bare Ge(100) slab with p(2×2) dimer buckling, surface Ge atom (bonded to H and 3 Ge; 0.4 Å below the adsorbate-free surface's top heavy atom) beside the adsorbed product of the step NH3 → NH2* + H* (NH3 dissociates at a bond to H), surface concentration Γ = 0.78 nm⁻² by PBEsol ΔSCF on r2SCAN+rVV10 geometries (remark: a 3p hole stands in for the 3d one; the product may have lower forms) -> BE(Ge 3d5/2) relative to E_vac of the surface prior to adsorption (single-line experimental calibration) 33.93 eV, Ge 3d5/2 relative binding energy (substrate line set to zero) 0.11 eV